Compound; Space group; System; Functional; Remark; Result
CdSn3GeTe3Se2; P3m1; -; r2SCANh; -; volume 30 Å³/atom
intermetallic RhSn; P6/mmm; -; r2SCAN; -; net magnetic moment 0.0 μB/atom
barium rhenium osmium silicide BaReOs3Si4; Pm; -; r2SCAN, with independent particles; -; "film's extinction coefficient k at 193 nm 1.92; film's refractive index n at 193 nm 1.96; thickness for an optical density of 3 at 193 nm 55 nm"
gallium molybdenum fluoride GaMoF6; R-3; temperature: 300; Boltzmann equation in r2SCAN+U+rVV10; without scattering by spins; "mean lattice thermal conductivity in r2SCAN+U with dispersion forces at 300 K 11.9 W/(m K); lattice thermal conductivity in its worst direction at 300 K by the Boltzmann equation in r2SCAN+U 10.43 W/(m K); ratio of the best direction's lattice thermal conductivity to the worst's at 300 K by the Boltzmann equation in r2SCAN+U 1.43"
AgCuMgGeTe4; I-4; -; r2SCAN; -; formation energy -0.3 eV/atom
intermetallic Ti2FeRu; Fm-3m; -; r2SCAN; -; "shear modulus 114 GPa; Young's modulus 290 GPa"
Sc3HfSi4O13N; P2/m; -; r2SCAN; -; volume 12 Å³/atom
lithium calcium nitride LiCaN; Pnma; NSP calculation; r2SCAN; -; volume 14 Å³/atom